Simulation summary

Task: estimate the PET-OMat-S (machine-learned potential) result for the Fe-Pd compound FePd2 [No. 62].
Answer: lowest optical phonon frequency at Γ (imaginary shown as negative) 50.69 cm^-1